First-principles data

PBEsol ΔSCF on r²SCAN+rVV10 geometries gives a C atom (bonded to H and 2 C, and to 2 Ru of the surface; one of 2 alike) of intact adsorbed Pt(MeCp)Me3 on uncovered (0001) face of ruthenium (θ = 0.99 nm⁻²) (remark: not checked against measurements; partly dissociated, with a bond stretched by over 18%; at best metastable, as a reacted form is lower) a core-level C 1s binding-energy shift (relative to C bonded to H, 2 C and Pt in gaseous Pt(MeCp)Me3, a mean over 2 such atoms, after adding the adsorbate-free surface's work function) of -0.58 eV. r²SCAN ΔSCF on r²SCAN+rVV10 geometries gives a C atom (in C12H33N4Zr; bonded to 3 H and C; C-C 1.51 Å) of reacted Zr(NEtMe)4 (turned into C12H33N4Zr (with H from the slab, on O)) on amorphous Al2O3 with 7.2 OH per nm² (coverage 0.45 per nm²) (remark: not checked against measurements; one small patch, and a learned potential made the glass; the surface is metastable, as it has a lower form; other products may be lower) a core-level C 1s binding-energy shift (relative to C bonded to 3 H and C in gaseous Zr(NEtMe)4) of 0.42 eV, an initial-state part of the C 1s shift (relative to C bonded to 3 H and C in gaseous Zr(NEtMe)4) of 1.17 eV and a final-state (screening) part of the C 1s shift (relative to C bonded to 3 H and C in gaseous Zr(NEtMe)4) of -0.75 eV. r²SCAN ΔSCF on HSE06 geometries predicts that a C atom (bonded to 4 Si at 1.84 to 1.89 Å; 1.9 Å from the defect's centre; 0.3 Å into the 4H-SiC from the interface) at a Si dangling bond (backed by three C) (charge 0; spin moment 1 μB; 0.3 Å into the 4H-SiC from the interface) in a stack of SiO$_2$/4H-SiC(1-100) stack (remark: atoms' shifts narrowly missed their lab check; one small model of the interface; the mean of any spin-split line) has a core-level C 1s binding-energy shift (relative to the same atom without the defect) of 0.01 eV. HSE06 ΔSCF on r²SCAN+rVV10 geometries predicts that a C atom (bonded to 3 H and C) of intact adsorbed MeCHO on hydroxylated (-111) surface of monoclinic ZrO$_2$ with 4.5 bridging OH groups per nm² (θ = 0.75 nm⁻²) (remark: not checked against measurements; a bond of the surface opens) has a core-level C 1s binding-energy shift (relative to C bonded to 3 H and C in gaseous MeCHO) of -1.57 eV. PBEsol ΔSCF on r²SCAN+rVV10 geometries gives a C atom (in a molecule with no bond to the surface; bonded to 2 H, N and C; one of 2 alike) of intact adsorbed SiH3(NEt2) on silanol-terminated SiO$_2$ (α-cristobalite, (101) face) with 4.9 single ≡Si–OH sites per nm² (θ = 0.61 nm⁻²) (remark: not checked against measurements) a core-level C 1s binding-energy shift (relative to C bonded to 2 H, N and C in gaseous SiH3(NEt2)) of -0.29 eV. PBEsol ΔSCF on r²SCAN+rVV10 geometries gives a C atom (bonded to H and 2 C; one of 4 alike) of intact adsorbed benzotriazole on F-terminated m-HfO$_2$(-111) (18.3 F nm⁻²) (θ = 0.76 nm⁻²) (remark: not checked against measurements; the surface is metastable, as it has a lower form; a bond of the surface opens) a core-level C 1s binding-energy shift (relative to C bonded to H and 2 C in gaseous benzotriazole, a mean over 4 such atoms) of 1.00 eV. PBEsol ΔSCF on r²SCAN+rVV10 geometries predicts that a C atom (bonded to 3 H and N; one of 6 alike) of intact adsorbed SiH(NMe2)3 on uncovered (110) face of tungsten (θ = 0.88 nm⁻²) (remark: not checked against measurements; at best metastable, as a reacted form is lower) has a core-level C 1s binding-energy shift (relative to C bonded to 3 H and N in gaseous SiH(NMe2)3, after adding the adsorbate-free surface's work function) of -0.63 eV. PBEsol ΔSCF on r²SCAN+rVV10 geometries gives a C atom (bonded to H, O and 2 C; one of 4 alike) of intact adsorbed Ti(OiPr)4 on β-Si$_3$N$_4$(0001) termination carrying 6.0 NH$_2$ + 6.0 NH per nm² (θ = 0.67 nm⁻²) (remark: not checked against measurements) a core-level C 1s binding-energy shift (relative to C bonded to H, O and 2 C in gaseous Ti(OiPr)4) of -1.35 eV. PBEsol ΔSCF on r²SCAN+rVV10 geometries gives a C atom (bonded to 3 H and N; C-N 1.51 Å) of intact adsorbed SiMe3(NMe2) on AlN (0001) face with adsorbed fluorine (F/top-layer Al atomic ratio = 0.75) (θ = 1.00 nm⁻²) (remark: not checked against measurements; the slab has an unscreened polarization field; a bond of the surface opens) a core-level C 1s binding-energy shift (relative to C bonded to 3 H and N in gaseous SiMe3(NMe2)) of 0.37 eV. PBEsol ΔSCF on r²SCAN+rVV10 geometries predicts that a C atom (in C4H12NSi; bonded to 3 H and Si, and to Ta of the surface) of reacted SiMe2(NMe2)2 (split into C4H12NSi (on Ta), C2H5N (on Ta) and H (on Ta)) on uncovered (110) face of tantalum (θ = 0.81 nm⁻²) (remark: not checked against measurements; other products may be lower) has a core-level C 1s binding-energy shift (relative to C bonded to 3 H and Si in gaseous SiMe2(NMe2)2, after adding the adsorbate-free surface's work function) of -0.67 eV. r²SCAN ΔSCF on r²SCAN+rVV10 geometries predicts that a C atom (bonded to 3 H and C) of intact adsorbed EtOH on chlorinated rutile TiO2(110), with 2.6 terminal Cl and 2.6 bridging Cl per nm² (θ = 0.87 nm⁻²) (remark: not checked against measurements) has a core-level C 1s binding-energy shift (relative to C bonded to 3 H and C in gaseous EtOH) of 0.08 eV, an initial-state part of the C 1s shift (relative to C bonded to 3 H and C in gaseous EtOH) of 1.41 eV and a final-state (screening) part of the C 1s shift (relative to C bonded to 3 H and C in gaseous EtOH) of -1.33 eV. r²SCAN ΔSCF on r²SCAN+rVV10 geometries predicts that a C atom (in C8H24N4Ta; bonded to 3 H and N; one of 8 alike) of the adsorbed product of the step Ta(NMe2)5 → Ta(NMe2)4* + NMe2* on bare Ir(111) (coverage 0.98 per nm²) (remark: not checked against measurements; the product may have lower forms) has a core-level C 1s binding-energy shift (relative to C bonded to 3 H and N in gaseous Ta(NMe2)5, after adding the adsorbate-free surface's work function) of -0.20 eV, an initial-state part of the C 1s shift (relative to C bonded to 3 H and N in gaseous Ta(NMe2)5, after adding the adsorbate-free surface's work function) of 2.00 eV and a final-state (screening) part of the C 1s shift (relative to C bonded to 3 H and N in gaseous Ta(NMe2)5, after adding the adsorbate-free surface's work function) of -2.20 eV.